amorphous In-Ga oxide (In:Ga = 1:1), In atom (bonded to 4 O and 1 H; to 5 O without the defect; 1.96 Å from the defect) at an O vacancy holding one H (charge +1; as H on metal; the missing O was bonded to 3 In; nearest metals In at 2.0 Å, In at 2.1 Å, In at 2.5 Å, Ga at 3.2 Å and In at 3.5 Å) by HSE06 on r2SCAN geometries (remark: such values missed their lab check, which had only other elements; a learned potential made the glass; the sign means little, as η is near 1) -> ¹¹⁵In NQCC (C_Q) 272 MHz
Nb2CP (space group P6_3/mmc), r2SCAN structure by LAK -> G/A (ballistic) across (0001) 0.634 ×10¹⁵ S/m², G/A (ballistic) across (10-10) 0.585 ×10¹⁵ S/m², G/A (ballistic) across (11-20) 0.579 ×10¹⁵ S/m², G/A (ballistic) across (10-11) 0.591 ×10¹⁵ S/m²
interstitial H near the interface of amorphous Al2O3 on amorphous SiO2, 1.5 Å into the amorphous SiO2 from interface 2, bonded to 1 O at charge +1, bonded to 1 Al at charge -1 by DFT-HSE06 (remark: one site in one model; this method missed its lab check) -> +1/-1 trap level above the valence band edge of amorphous Al2O3 4.01 eV, thermodynamic transition level (+1/-1), energy below the conduction band minimum of amorphous Al2O3 1.43 eV, +1/-1 trap level above the valence band edge of amorphous SiO2 4.49 eV, thermodynamic transition level (+1/-1), energy below the conduction band minimum of amorphous SiO2 2.98 eV
amorphous Al2O3 with 7.2 OH per 100 Å² of surface, reaction O-H* + InMe3 → O-InMe2* + CH4 (InMe3 = trimethylindium), 1.11 nm² cell by ωB97M-V//r2SCAN+rVV10 (remark: r2SCAN+rVV10 missed its lab check on barriers; one patch of a glass that a learned potential made; the slab has a lower form) -> transition-state energy relative to the separated reactants -0.77 eV
a-InGaZnO (In:Ga:Zn = 4:2:3), O atom (bonded to 1 In and 2 Zn; 3.52 Å from the defect) at an O vacancy holding one H (charge +1; as H on metal; the missing O was bonded to 3 In; nearest metals In at 2.0 Å, In at 2.2 Å, In at 2.2 Å, Ga at 3.0 Å and Zn at 3.1 Å) by DFT-r2SCAN (remark: such values missed their lab check; a learned potential made the glass) -> ¹⁷O quadrupole coupling constant (C_Q) 4.15 MHz, η_Q 0.66
monoclinic HfO2, fluorine-silicon pair (F_O–Si_Hf), in its lowest form at each charge by DFT-HSE06 (remark: not checked against measurements) -> relaxation volume for q = -1, E_F at the VBM 8.4 Å^3, relaxation volume at charge -1, Fermi level at the bottom of the conduction band 8.4 Å^3, linear strain dependence of the formation energy under in-plane biaxial tension on (001), defect charge -1, Fermi level pinned at the valence band edge -108 meV/%, dE^f/dε under [100] uniaxial tension, charge state -1, E_F = E_V -109 meV/%
clean W(110), benzenethiol adsorbed, 1.13 nm² cell by transition-state theory on optB88-vdW//r2SCAN+rVV10 (remark: not checked against measurements) -> Arrhenius activation energy for molecular desorption (250 °C) 2.99 eV, base-10 logarithm of the rate constant for desorption of the intact molecule in s⁻¹ at 150 °C -15.5, base-10 logarithm of the rate constant for desorption of the intact molecule in s⁻¹ at 250 °C -8.7, base-10 logarithm of the rate constant for desorption of the intact molecule in s⁻¹ at 350 °C -4.1, base-10 logarithm of the rate constant for desorption of the intact molecule in s⁻¹ at 450 °C -0.8
TiN(100) (bare) vs. a-Si3N4 (NH2: 4.3 nm⁻², NH: 4.3 nm⁻²), initial uptake of bis(ethylcyclopentadienyl)ruthenium after the inhibitor HCOOH (100 Pa; a full layer wherever it stays), precursor at 10 Pa by transition-state theory on optB88-vdW//r2SCAN+rVV10 (no better than guessing on published processes) (remark: r2SCAN+rVV10 missed its lab check on sticking probabilities; first steps on ideal surfaces, not a film's selectivity; one patch of a glass that a learned potential made; the limits are for a further step that takes 1 s or no time; the slab has a lower form; this approach missed its lab check on selectivity; uptake on TiN(100) may be too low) -> lower bound on log₁₀(r_TiN(100)/r_Si3N4) at 150 °C -38.5, upper-bound log10 uptake-rate ratio TiN(100)/Si3N4 at 150 °C -16.2